Calculated properties

Calculations on a β-moly disilicide(0001) slab (space group P6222, no. 180) (8.8-Å-thick slab) with DFT-PBE (remark: doubtful: it includes the strain energy of another functional's geometry) yield a surface energy γ of 2.02 J m⁻².
Calculations on an IrWO4(1 0 0) slab (space group P-421m, no. 113) (9.2-Å-thick slab) with DFT-PBEsol yield a surface energy γ of 1.31 J m⁻².
With DFT-PBEsol, we obtain for the (110) surface of AgCu (space group P4/nmm) (4.0 Å film) a surface energy γ of 1.36 J m⁻².
Calculations on an In3Ni2(10-10) slab (space group P-3m1, no. 164) (7.5-Å-thick slab) with DFT (LDA) yield a surface energy γ of 1.71 J m⁻².
With DFT-PBE, we obtain for a face-centered cubic ruthenium metal(1 1 1) slab (10.9-Å-thick slab) (remark: doubtful: it includes the strain energy of another functional's geometry) a surface energy γ of 2.34 J m⁻².
With DFT (LDA), we obtain for the (1 1 1) face of dicopper oxide (Cu2O) (space group Pn-3m, no. 224) (4.9-Å-thick slab) (remark: doubtful: it includes the strain energy of another functional's geometry) a surface energy γ of 1.47 J m⁻².
Calculations on a hexagonal close-packed metallic rhodium(10-11) slab (12.3-Å-thick slab) with DFT-PBEsol yield a surface energy γ of 2.53 J m⁻².
Calculations on the (11-20) surface of delafossite CuGaO2 (space group R-3m) (4.5 Å film) with CHGNet 0.3.0 (machine-learned potential) yield a surface energy γ of 0.65 J m⁻².